DFT results

α-cristobalite SiO2(101) with 4.9 single silanols per nm², reaction O-SiMe2(OMe)* + H2O → O-SiMe2(OH)* + MeOH (co-reactant's ligand exchange; following O-H* + SiMe2(OMe)2 → O-SiMe2(OMe)* + MeOH; the grafted Si is bonded to one O of the surface), 1.63 nm² cell; rev-vdW-DF2//r2SCAN+rVV10 (remark: not checked against measurements); energy change on reactant adsorption (adsorbed minus separated) -0.73 eV; energy of the separated products relative to the separated reactants 0.02 eV; net energy change for adsorption plus surface reaction, starting from separated reactants and excluding product desorption -0.80 eV; energy required to desorb the gaseous product 0.82 eV